| Crystal | Case | Method | Remark | Nearest-neighbor distance of Ru [Å] |
|---|---|---|---|---|
| ruthenium interstitial in amorphous Y2O3 | charge state q = +4, lowest-energy site per supercell, averaged over supercells | DFT (r2SCAN) | this method missed its lab check; a learned potential made the glass | 1.85 |